DFT results

1. clean Cu(111) vs. amorphous SiO₂ with 4.1 OH/nm², initial uptake of MoCl5 after the inhibitor (dimethylamino)trimethylsilane (100 Pa; a full layer wherever it stays), precursor at 10 Pa: transition-state theory on rev-vdW-DF2//r2SCAN+rVV10 (no better than guessing on published processes) (remark: this method missed its lab check on sticking probabilities; first steps on ideal surfaces, not a film's selectivity; one patch of a glass that a learned potential made; the slab has a lower form; this approach missed its lab check on selectivity) log10 of the Cu(111)/SiO₂ uptake rate ratio at 250 °C 17.3